Task: estimate the r²SCAN on r²SCAN+rVV10 geometries result for a surface W atom (bonded to 10 W, and to Si of the adsorbate; level with the adsorbate-free surface's top heavy atom) beside the adsorbed product of the step SiH3* → SiH2* + H* (earlier: SiH4 dissociates at its bond to H) on uncovered (110) face of tungsten (adsorbed at an areal density of 0.88/nm²) (remark: the product may have lower forms).
Answer: atoms-in-molecules (AIM) charge on W in the ground state 0.07 e and final-state partial charge on W from Bader analysis, including the charge of the core hole -0.51 e